* TiZnAl [P$\bar{6}$m2]: r²SCAN crystal density 5.064 g/cm3, average nearest-neighbor distance ⟨d$_{NN}$⟩ 2.589 Å, a 4.249 Å, lattice parameter c 2.941 Å, mean distance d$_{avg}$ of the 3 nearest atoms from the Al site 2.453 Å